Computed values

HSE predicts that Cu on B's site in zinc-blende BN (in its lowest form at each charge) (remark: not checked against measurements) has a one third of the trace of the isotropic elastic dipole tensor, Tr(P)/3, in the -2 charge state with the Fermi energy at the valence-band edge (positive if the defect expands the lattice) of 25.7 eV.
DD-r²SCAN gives a Ga_C center in diamond (C) (energetically preferred configuration in each charge state) a one third of the trace of the isotropic elastic dipole tensor, Tr(P)/3, in the -1 charge state with the Fermi energy at the valence-band edge (positive if the defect expands the lattice) of 31.8 eV.
GGA-PBEsol gives interstitial H in fcc Ir [Fm-3m] (in the lowest form on its migration path) (remark: this method missed its lab check) an isotropic elastic dipole (positive for lattice expansion) of 6.2 eV.
r²SCAN predicts that a Ta_Au center in Au (remark: the same calculation in PBEsol missed its lab check) has an isotropic elastic dipole (positive for lattice expansion) of 0.3 eV.
GGA-PBEsol predicts that a Na_i center in GaAs (at the global minimum of its migration energy profile) (remark: the same calculation in r2SCAN missed its lab check) has a one third of the trace of the isotropic elastic dipole tensor, Tr(P)/3, in the +1 charge state with the Fermi energy at the valence-band edge (positive if the defect expands the lattice) of 7.3 eV.
r²SCAN predicts that interstitial Fe in diamond cubic Si [Fd-3m] (in its lowest form at each charge) has an isotropic elastic dipole in charge state 0 (positive for lattice expansion) of 0.1 eV.
r²SCAN predicts that a Ti_Ga center in GaP (energetically preferred configuration in each charge state) (remark: not checked against measurements) has a one third of the trace of the isotropic elastic dipole tensor, Tr(P)/3, in the +1 charge state with the Fermi energy at the valence-band edge (positive if the defect expands the lattice) of 3.3 eV.
HSE predicts that a Cl_C center in 3C-SiC (energetically preferred configuration in each charge state) (remark: not checked against measurements) has a one third of the trace of the isotropic elastic dipole tensor, Tr(P)/3, in the +3 charge state with the Fermi energy at the valence-band edge (positive if the defect expands the lattice) of 15.1 eV.